| formula | space group | case | method | DOS near EF (about ±0.4 eV) [states/eV per atom] |
|---|---|---|---|---|
| trigonal SnPt2Se6 | #164 | neutral Se_Sn center, 36-atom simulation cell | PBE+D3(BJ) | 0.201 |